compound; space group; system; functional; result; expt.
ε-TaN; P6̄2m; -3% biaxial strain in the (0001) plane; DFT-PBEsol; calculated band gap E_g 0.00 eV; unstrained TaN (ε, hexagonal, P-62m): band gap = 0 eV (a metal, no gap)
SnSiO4; Pc; +3% uniaxial strain along [010]; DFT-r2SCAN; conduction-band effective mass 0.57 m0; -